At the harmonic transition-state theory on optB88-vdW//rev-vdW-DF2 level, CH₃C* → CH₃* + C* on Ru(0001) (remark: the same calculation in rev-vdW-DF2 missed its lab check on barriers; a stray imaginary mode, so a lower structure may lie near) shows a log10 of the forward rate coefficient in s⁻¹ at 200 °C of -2.2, a log10 of the forward rate coefficient in s⁻¹ at 300 °C of 0.4, a log10 of the forward rate coefficient in s⁻¹ at 400 °C of 2.3 and a log10 kb (s⁻¹ per site, unit coverages) at 300 °C of 3.8. At the ωB97M-V without VV10//ωB97X-D3(BJ) level, gaseous Zr(MeCp)2 (name: bis(methylcyclopentadienyl)zirconium) shows a permanent dipole moment of 0.55 D. At the r²SCAN on r²SCAN+rVV10 geometries level, a T-phase (P42/nmc) Hf₀.₅Zr₀.₅O₂ (100) film with 4 layers of metal ions and vacuum on both sides (indices based on a 3.6 × 3.6 × 5.2 Å unit cell, layered Hf/Zr ordering, bare surfaces) (remark: not checked against measurements; the film left that phase as it relaxed, and what it became depends on the search) shows a surface excess energy per unit area relative to the parent crystal, averaged over both sides of 1.231 J m⁻², an energy with respect to the bulk monoclinic (P21/c) phase of 826.1 meV per cation and a vacuum-level difference ΔE_vac between the two sides (absolute value) of 0.00 eV. At the r²SCAN+rVV10 level, a cluster of 6 Mo atoms on the bare TiC(100) surface (lowest-energy 2D structure, lying flat) shows a r_min(Mo-Mo) within the cluster of 2.24 Å, a nearest-neighbour distance to surface C of 1.97 Å, a Q_Bader of the cluster of 1.17 e, a Hirshfeld-partitioned net spin moment on the supported cluster of 3.0 μB and a metal–support adhesion energy of the whole cluster, with the free cluster held in its adsorbed shape (positive if bound) of 15.06 eV. According to ωB97M-V//ωB97X-D3(BJ), gaseous IrMe(CO)4 (name: tetracarbonyl(methyl)iridium) has a spin multiplicity of the ground state of 1. According to rev-vdW-DF2, Mo(CH3C(CH2)(CH3)N)((CH3)3CN) adsorbed on Mo(111) has a shortest bond between an Mo atom of the adsorbate and an Mo atom of the surface of 2.50 Å, a shortest C-Mo distance (adsorbate C, surface Mo) of 2.17 Å, a shortest N-Mo distance (adsorbate N, surface Mo) of 2.09 Å, a longest C–C bond in the adsorbed species of 1.54 Å, a length of the longest Mo-N bond within the adsorbed species of 2.04 Å and a length of the longest C-N bond within the adsorbed species of 1.50 Å. According to transition-state theory with Eckart tunneling on PBE0-D3(BJ)//ωB97X-D3(BJ), the gas-phase silylation AlH(CH3)2 + Si2H6 → Al(SiH3)(CH3)2 + SiH4 (remark: not checked against measurements) has a log10 of the high-pressure-limit rate constant (cm³ molecule⁻¹ s⁻¹) at 100 °C of -21.4, a log10 of the high-pressure-limit rate constant (cm³ molecule⁻¹ s⁻¹) at 200 °C of -19.9, a log10 of the high-pressure-limit rate constant (cm³ molecule⁻¹ s⁻¹) at 300 °C of -18.9 and a log10 of the high-pressure-limit rate constant (cm³ molecule⁻¹ s⁻¹) at 400 °C of -18.2. At the r²SCAN+rVV10 level, the reaction SiH4(g) + H* → SiH3* + H2(g) (exchange with a surface group; the molecule's Si atom gives one of its own H atoms to the leaving group, and takes the surface's) at a surface Si atom on H-covered Si(110) (1.25 nm² cell) (remark: not checked against measurements) shows an energy of adsorption before reaction, with negative values for bound states of -0.13 eV, an E(separated products) − E(separated reactants) of -0.07 eV, a reaction energy excluding product desorption (separated reactants to adsorbed products) of -0.09 eV and a desorption energy of the gas-phase product of 0.01 eV. According to r²SCAN-D4//ωB97X-D3(BJ), gaseous MoCpF2 (name: (cyclopentadienyl)difluoromolybdenum) (remark: not checked against measurements) has a vertical photodetachment energy of the anion of 1.33 eV. According to binary-encounter-Bethe (BEB) theory on Hartree-Fock orbitals with an ωB97M-V threshold, gaseous Mo(CO)4(PH3) (name: tetracarbonyl(phosphine)molybdenum) (remark: not checked against measurements; Hartree-Fock's electronic state may differ from DFT's) has a σ_max (total electron-impact ionization) of 20.8 Å² and an electron impact energy at maximum σ_ion of 80 eV. According to ωB97M-V/SMD//B3LYP-D4, the third transition state in the aqueous cleavage of the Sn-O bond of Sn(OH)3-OGa(OH)2(H2O) (a cluster model of an oxide of In, Ga, Zn or Sn, such as IGZO or ITO) by oxalic acid (3 further explicit waters, etchant at 1 mol/L, a path on which the metal first binds the new group; at this point: Sn-O breaks) has a q_IAO(central Sn) of 2.01 e and an intrinsic atomic orbital (IAO) charge of the departing oxygen of -0.91 e. At the CCSD(T)//ωB97X-D3(BJ) level, the gas-phase dissociation ZrHF → ZrF + H (remark: not checked against measurements; a ground state's spin is unsure) shows a bond strength (BDE, 0 K) of 2.79 eV.